crystal  system  theory  remark  result
hydroxylated α-Al2O3(0001) surface (15.3 bridging OH nm⁻²)  reaction Ru(chd)(CO)3 → Ru(chd)(CO)2* + CO (neutral ligand's displacement; chd = 1,3-cyclohexadiene), cell cross-section 1.37 nm² parallel to the surface  rev-vdW-DF2//r2SCAN+rVV10  not checked against measurements  adsorption energy before reaction (negative if bound) -0.64 eV; E_rxn (separated products vs. separated reactants) 1.37 eV; E_rxn at the most stable site found (separated products vs. separated reactants) 0.70 eV; energy of the adsorbed products relative to the separated reactants, before desorption 1.13 eV; desorption energy of the gaseous product 0.23 eV
adatom-reconstructed clean Si(111)-2×2  reaction SiH3CH3(g) → SiH2CH3* + H* (dissociative adsorption; SiH2CH3 goes to the Si rest atom and H to the Si adatom) at an adatom and the nearest rest atom (bare Si and bare Si), cell cross-section 1.54 nm² parallel to the surface  r2SCAN+rVV10  not checked against measurements  adsorption energy before reaction (negative if bound) -0.31 eV; reaction energy ΔE, separated reactants → product -1.98 eV
(110) face of germanium capped with hydrogen atoms  reaction GeH2(g) + H* → GeH3* (insertion in a surface bond) at a surface Ge atom, cell cross-section 1.36 nm² parallel to the surface  r2SCAN+rVV10  not checked against measurements  adsorption energy before reaction (negative if bound) -1.01 eV; reaction energy ΔE, separated reactants → product -2.35 eV
clean Si(001)-2×1, with one Sn atom just under the site  reaction PH3(g) → PH2* + H* (dissociative adsorption) at the two atoms of one dimer (bare Si and bare Si), 2.36 nm² cell  r2SCAN+rVV10  not checked against measurements; the adsorbed state is at another site  adsorption energy before reaction (negative if bound) -1.31 eV
bare TiN(100)  etch step *NH + HBr(g) → Br (on 1 Ti) + *NH-H (HBr splitting its H-Br bond; once the site has reacted with 1 HBr), 1.16 nm² cell  RPBE//r2SCAN+rVV10  not checked against measurements  adsorption energy before reaction (negative if bound) -0.18 eV; ΔE_rxn (separated reactants → product) -0.22 eV
hydroxylated (0001) surface of α-quartz SiO2 with 9.7 geminal silanol groups nm⁻²  etch step (*O)2Si(OH)2 + SF4(g) → (*O)2SiF(OH) + SF3(OH)(g) (SF4 replacing OH), simulation cell with a 1.44 nm² cross-section parallel to the surface  HSE06-D3(BJ)//r2SCAN+rVV10  not checked against measurements  adsorption energy before reaction (negative if bound) -0.25 eV; reaction energy at infinite separation of both reactants and products -0.28 eV; reaction energy ΔE = E(separated products) − E(separated reactants), best site found -0.38 eV; ΔE from separated reactants to adsorbed products, prior to desorption -0.19 eV; product desorption energy -0.09 eV
otherwise H-covered 4H-SiC(000-1)  reaction SiHCl(g) → SiHCl* (addition to dangling bonds; the Si atom bridges the two sites) at two neighbouring top atoms (bare C and bare C), 0.98 nm² cell  r2SCAN+rVV10  not checked against measurements; one of the step's bonds has already formed  adsorption energy before reaction (negative if bound) -3.20 eV
Si3N4(0001) (β phase) covered by NH2 at 6.0 per nm² and NH at 6.0 per nm²  etch step (*N)SiF3 + NH3(g) → *NH + SiF3(NH2)(g) (NH3 breaking the last Si-N back bond; once the site has reacted with 2 HF), simulation cell with a 1.50 nm² cross-section parallel to the surface  RPBE//r2SCAN+rVV10  not checked against measurements  adsorption energy before reaction (negative if bound) -0.21 eV; reaction energy at infinite separation of both reactants and products -0.40 eV; reaction energy ΔE = E(separated products) − E(separated reactants), best site found -0.46 eV